Formula	System	Method	Result
gaseous Pd(CO)2⁻	doublet, anion of: dicarbonylpalladium	ωB97X-D3(BJ)	Hirshfeld charge on the Pd atom 0.03 e; Hirshfeld charge on each carbonyl ligand -0.52 e; Hirshfeld spin population on the Pd atom 0.10; Hirshfeld spin population on each carbonyl ligand 0.45
gaseous PdOBr	name: bromooxopalladium	ωB97X-D3(BJ)	Hirshfeld charge on the Pd atom 0.68 e; Hirshfeld charge on the O atom -0.25 e; Hirshfeld charge on the Br atom -0.43 e; Hirshfeld spin population on the Pd atom 1.50; Hirshfeld spin population on the O atom 1.32; Hirshfeld spin population on the Br atom 0.17